Crystal, Symmetry, System, Theory, Remark, Result
hydroxylated α-Al₂O₃(0001) with a bridging OH density of 15.3 nm⁻², -, "band of the bend of OH bonded to two Al (mixed with the bend of CH bonded to two C; the 4th highest in wavenumber of 4 such; one mode per cell) at the reacting site after the step O-H* + Hf(MeCp)2Me(OMe) → O-Hf(MeCp)2(OMe)* + CH4, 1.4 nm² surface cell", r2SCAN+rVV10, "the product may have lower forms; less sure, as it couples to atoms that were held", contribution of the assigned motion to the band 34 %
"the aqueous conversion of [TeO(H2PO4)2(OH)3]⁻ (octahedral, singlet, ligand bound by 2 phosphoryl O, protonated at phosphoryl O ×4) to [Te(HPO4)(H2PO4)(OH)4]⁻ (octahedral, singlet, ligand bound by 2 phosphoryl O, protonated at phosphoryl O ×3)", -, "balanced by liquid water; ligand, in any protonation state: phosphate", ωB97M-V/SMD//B3LYP-D4 with no outer waters, not checked against measurements, standard ΔG at 25 °C 3.3 kJ mol⁻¹
Zn3 cluster adsorbed on clean GaN(101̄0), -, lowest in energy among the heaped or upright isomers, r2SCAN+rVV10, -, "closest Zn···Zn contact within the cluster 2.49 angstrom; nearest-neighbour distance to surface N 2.02 angstrom; Q_Bader of the cluster 0.63 e; Hirshfeld-partitioned net spin moment on the supported cluster 0.0 Bohr magnetons; E_adh (vs. isolated cluster at its as-adsorbed geometry, positive if bound) 2.95 eV"
one hydrogen atom introduced into the amorphous Ta₅₀Si₂₀N₃₀ structure, -, "in one cell, at the highest saddle of the easiest endless path, with nearby atoms Si 1.74, Ta 1.89, Si 2.03 Å away", r2SCAN meta-GGA, a learned potential made the glass, q_Bader(H) -0.59 e; rough estimate of the partial volume of hydrogen 1.6 Å^3; largest shift in a host atom's position (one silicon atom) 0.17 angstrom
bare Mo(110) surface, -, "F atom (bonded to C, and to Mo of the surface) of intact adsorbed CH3F, surface coverage 0.89 nm⁻²", r2SCAN on r2SCAN+rVV10 geometries, -, ground-state Bader charge of F -0.70 e; Bader charge of F with the core hole (hole charge included) -0.05 e; adsorbate Bader electron gain in the core-hole state (overstates charge transfer) 0.40
hexagonal La₂O₃(0001) with 7.5 HBr nm⁻² adsorbed on the initially clean surface, -, 1.20 nm² supercell, r2SCAN+rVV10, "a rebuilt layer, which a real surface needn't reach", number of broken back bonds per cell 28
an O vacancy near the interface of amorphous HfO2 on monolayer MoS2, -, "6.1 Å into the amorphous HfO2 from interface 2, at a site bonded to 3 Hf", HSE06+D3(BJ), one site in one model; shallow levels aren't counted; a lower structure may be missing, stable charge state q for all Fermi levels in the gap of the MoS₂ monolayer 2 e
one oxygen atom introduced into the amorphous Ti₃₇Al₂₇C₃₆ structure, -, averaged over cells, r2SCAN meta-GGA, "not checked against measurements; the glass itself settled at a site, which makes this unsure; a site's energy may be too low, if the glass itself settled; a cell of the glass isn't fully settled; the settled glass's own saddles weren't calculated, which makes the barrier unsure; a most stable site has a host atom moved to another place, and a lower one may have been missed; a learned potential made the glass", zero-point correction to the activation energy of diffusion -0.02 eV
zinc-blende aluminium phosphide, -, Mn in an interstitial position (Mnᵢ), DD-RSH-CAM, this charge state isn't settled, "shortest Mn–P bond length, q = +2 2.42 angstrom; shortest Mn–P bond length, q = +1 2.40 angstrom; shortest Mn–P bond length, q = 0 2.40 angstrom"
amorphous Hf2Si2O5N2, -, "reaction Si-O + HBr → Si-Br + H-O of one molecule with one Si-O bond, at one 1.6 Å bond picked for a low transition state and for a low product, with the attacked Si bonded to 3 O and 1 N, and the leaving O to 1 Si and 1 Hf at an angle of 137° to the bond", r2SCAN+rVV10, not checked against measurements; a learned potential made the glass; other bonds change too; the search is unsure in glasses with a metal, pre-reactive complex energy relative to the separated reactants (free molecule and empty glass) 0.41 eV
zircon-type ZrSiO₄, -, "Y-for-Zr substitution adjacent to H in an interstitial position (Y_{Zr}–Hᵢ), charge-state-specific ground-state geometry", r2SCAN meta-GGA, the pair may not be bound; not checked against measurements, charge-state transition level (0/2−) referenced to the VBM 4.19 eV; rate of change with pressure of E_T − E_V for the (0/-2) level 6 meV/GPa; linear pressure coefficient of E_CBM − ε(0/-2) 22 meV/GPa
IGZO (InGaZnO₄), "P2/m, no. 10", "N-for-O substitution adjacent to an In vacancy (N_{O}–V_{In}), Ga and Zn ordered in rows, charge +1, spin 1/2, on the In site with 6 O at a mean 2.19 Å and the O site with 1 Ga and 3 In at a mean 2.15 Å, about C1 symmetry, nucleus: O with 1 N at 1.38 Å, 1 Ga at 2.11 Å and 2 In at 2.42 to 2.44 Å, 1.38 Å from the atom with the most spin", r2SCAN on HSE06 geometries, in a test radical the isotropic part was over 25% off the all-electron value, "isotropic hyperfine parameter a for ¹⁷O -20.4 MHz; axial component of the ¹⁷O hyperfine tensor, (A∥ − A_iso)/2 -19.1 MHz"
monoclinic HfO2, P21/c, "Br on O's site, charge 0, spin 1/2, on the O site with 3 Hf at a mean 2.08 Å, about C1 symmetry, nucleus: Hf with 7 O at 2.04 to 2.23 Å, 3.24 Å from the atom with the most spin", r2SCAN on HSE06 geometries, "hardly checked against measurements for such a metal; the orbital term is left out, and may be large; the isotropic part lacks core polarization", isotropic hyperfine coupling constant of ¹⁷⁷Hf 3.06 MHz; ¹⁷⁷Hf anisotropic hyperfine parameter b (A∥ = a + 2b) -0.44 MHz
amorphous ternary oxide containing gallium and zinc in a mole ratio of 1 to 1, -, "Zn atom (bonded to 5 O; 3.99 Å from the defect) at an O vacancy with one H 4.0 Å away (charge -1; as H on metal; the missing O was bonded to 2 Ga and 2 Zn; the metals nearest to the vacant site are Ga at 1.3 Å, Zn at 1.8 Å, Zn at 2.1 Å, Zn at 3.2 Å and Zn at 3.4 Å)", HSE06 on r2SCAN geometries, such values missed their lab check; a learned potential made the glass; metals trap two of the electrons, nuclear quadrupole coupling constant C_Q of ⁶⁷Zn 15.6 MHz
gas-phase dissociation Mg(OH)(hfac)⁺ → Mg(OH) + hfac⁺ (rearranged), -, hfac: hexafluoroacetylacetonato, ωB97M-V//ωB97X-D3(BJ), not checked against measurements, energy change on dissociation at 0 K 5.57 eV
Pb atom occupying the N lattice site of a freestanding h-BN single layer, -, -, HSE06 hybrid DFT, such values missed their lab check, charge-state transition level (2+/+) referenced to the VBM -1.36 eV; (+2/+1) charge transition level relative to the vacuum level -7.93 eV; charge-state transition level (+/0) referenced to the VBM 1.64 eV; (+1/0) charge transition level relative to the vacuum level -4.93 eV; charge-state transition level (0/−) referenced to the VBM 3.97 eV; (0/-1) charge transition level relative to the vacuum level -2.60 eV
Ti(0001) with 0.8 Cl/nm² on the terrace, -, "etch step *TiCl3 + *Cl → TiCl4(g) (the Ti is an adatom, and takes Cl from the terrace), 1.19 nm² supercell", rev-vdW-DF2//r2SCAN+rVV10, not checked against measurements; its electronic state is in doubt; r2SCAN+rVV10's magnetism here may be an artefact, E_rxn to the isolated products 5.56 eV; reaction energy to the adsorbed product in its most stable configuration found 0.29 eV; E_des of the product from its lowest-energy adsorbed state found 5.26 eV
amorphous ternary oxide containing gallium and zinc in a mole ratio of 1 to 5, -, "Zn atom (neighbours O at 1.93, 1.99 and 2.13 Å; H at 1.61 Å; nearest metal Ga at 2.69 Å; 1.61 Å from the defect) at an O vacancy holding one H (charge -1; as H on metal; the missing O was bonded to 1 Ga and 3 Zn; nearest metals Ga at 1.6 Å, Zn at 1.8 Å, Zn at 2.1 Å, Zn at 2.7 Å and Ga at 3.2 Å)", r2SCAN meta-GGA, "such values missed their lab check; a learned potential made the glass; metals trap two of the electrons, and in HSE06 such forms are almost never as stable as charge +1", nuclear quadrupole coupling constant C_Q of ⁶⁷Zn 21.3 MHz; asymmetry η_Q of the quadrupole coupling tensor 0.68
an intermediate of the gas-phase insertion ZrCl4 + SiHCl → Zr(SiHCl2)Cl3, -, "singlet, with both the old and the new bonds, off the path", ωB97M-V//ωB97X-D3(BJ), not checked against measurements, enthalpy at 298 K with respect to the infinitely separated reactants -102.2 kJ mol⁻¹
titanium mononitride (TiN), "Fm3̄m, no. 225", "Ga-for-N substitution (Ga_{N}), rich limits from the elemental reference phases or the onset of spontaneous vacancy formation, neglecting secondary compound phases", r2SCAN meta-GGA, not checked against measurements, "solution energy of Ga under Ti-rich conditions, relative to bulk Ga 4.64 eV; solution energy of Ga under N-rich conditions, relative to bulk Ga 6.85 eV"
4H-silicon carbide, -, "Al-for-Si substitution adjacent to F in an interstitial position (Al_{Si}–Fᵢ), 4H polytype, charge -1, spin 1/2, on the hexagonal site of Si, about C1 symmetry, nucleus: Al with 1 F at 1.77 Å and 3 C at 1.94 to 1.99 Å, part of the defect, 2.44 Å from the atom with the most spin", PBEsol on HSE06 geometries, this charge is never the stable one; the isotropic part lacks core polarization, ²⁷Al Fermi contact coupling A_iso -4.40 MHz; axial part b of the aluminum-27 hyperfine interaction (A∥ = A_iso + 2b) 5.86 MHz
anatase TiO2, I41/amd, "F on O's site next to Y on Ti's site, in its lowest form at each charge", DD-r2SCAN, not checked against measurements, "defect relaxation volume for q = 0 15.8 Å^3; biaxial strain coefficient of the formation energy, (001) plane, tensile strain positive, charge state q = 0 -215 meV/%; rate of change of the formation energy with uniaxial-stress tensile strain along [100], q = 0, lowest value over orientations -127 meV/%; strain derivative of the defect formation energy for uniaxial stress along [100] (tensile strain positive), charge state 0, maximum over defect orientations -45 meV/%"
diamond cubic Si, Fd-3m, "Au on Si's site next to interstitial Na, charge +1, spin 1/2, about Cs symmetry, nucleus: Au with 4 Si at 2.42 to 2.49 Å and 1 Na at 2.68 Å, part of the defect, 2.42 Å from the atom with the most spin", r2SCAN on HSE06 geometries, the ground state is unsure, net spin within the atom's Voronoi cell 0.147 electrons
HfS2 (P-3m1) with V on 4.17% of the Hf sites (6.2×10²⁰ cm⁻³), -, "bulk layered crystal, periodic array of neutral dopants, at the undoped r2SCAN+rVV10 lattice, no spin-orbit coupling", TASK on r2SCAN+rVV10 geometries, not checked against measurements, computed bandgap of the undoped material 1.941 eV
baddeleyite (zirconium dioxide), -, "Cl-for-O substitution adjacent to a Sc-for-Zr substitution (Cl_{O}–Sc_{Zr}), charge -1, spin 1/2, on the O site with 3 Zr at a mean 2.09 Å, about C1 symmetry, nucleus: Sc with 6 O at 2.03 to 2.61 Å and 1 Cl at 2.40 Å, part of the defect, 4.63 Å from the atom with the most spin", DD-PBE0 on HSE06 geometries, -, net spin within the atom's Voronoi cell 0.001 electrons
β-Si₃N₄ (0001) surface without adsorbates, -, "C atom (bonded to O and Mo, and to N of the surface; one of 2 alike) of intact adsorbed Mo(CO)6, surface coverage 0.67 nm⁻²", PBEsol ΔSCF on r2SCAN+rVV10 geometries, "not checked against measurements; the surface is metastable, as it has a lower form; at best metastable, as a reacted form is lower; less sure, as electrons probably drifted into a level that the hole pulls down", core-electron binding-energy shift of C 1s relative to C bonded to O and Mo in molybdenum hexacarbonyl vapour -0.91 eV
amorphous In-Ga-Zn-O (In:Ga:Zn = 1:3:6), -, "Zn atom (bonded to 4 O at 1.94 to 2.04 Å) (the lower in coupling of 2 such), melt-quench model no. 6, without defects", HSE06 on r2SCAN geometries, such values missed their lab check; a learned potential made the glass, nuclear quadrupole coupling constant C_Q of ⁶⁷Zn -9.1 MHz
interstitially incorporated Pd in amorphous Ru₇₂B₂₈, -, "relaxed from the largest voids, site-averaged", r2SCAN meta-GGA, not checked against measurements; a learned potential made the glass, "E_sol vs. bulk Pd 1.39 eV; dissolution energy at the saddle point of the lowest-barrier hop, relative to bulk Pd 3.23 eV"
gas-phase dissociative ionization e⁻ + Bi(NMe2)3 → Bi(NMe2)2 + NMe2⁺ (rearranged) + 2 e⁻, -, -, ωB97M-V//ωB97X-D3(BJ), not checked against measurements, thermodynamic threshold (T = 0 K) 7.68 eV
amorphous In-Ga-Zn-O (In:Ga:Zn = 2:3:1), -, "O atom (bonded to 1 In and 2 Ga; 3.73 Å from the defect) at interstitial H (charge +1; as a hydroxyl; nearest metals Ga at 2.4 Å, Ga at 2.5 Å, Ga at 2.9 Å, Ga at 2.9 Å and In at 3.4 Å)", HSE06 on r2SCAN geometries, such values missed their lab check; a learned potential made the glass, C_Q (e²qQ/h) of ¹⁷O 5.92 MHz
amorphous In-Ga-Zn-O (In:Ga:Zn = 1:1:2), -, "Zn atom (bonded to 4 O; 3.89 Å from the defect) at interstitial H (charge -1; as a hydroxyl; nearest metals Zn at 2.4 Å, In at 2.6 Å, In at 2.7 Å, Ga at 2.9 Å and Zn at 2.9 Å)", HSE06 on r2SCAN geometries, "such values missed their lab check; a learned potential made the glass; it may ionize in a larger cell; metals trap two of the electrons, and in HSE06 such forms are almost never as stable as charge +1; includes a lasting rearrangement of the glass", nuclear quadrupole coupling constant C_Q of ⁶⁷Zn -29.9 MHz
outward migration of O at the FM Co(0001) surface, -, "adsorbed oxygen at 4.2 atoms per nm² (2 per cell), only the most loosely bound atom below the surface, moving from its most favorable site between 2.15 and 4.3 Å deep to the most favorable one at most 2.15 Å deep", r2SCAN+rVV10 on rescaled rev-vdW-DF2 geometries, not checked against measurements; a lower route may have been missed, overall barrier height excluding zero-point energy 1.50 eV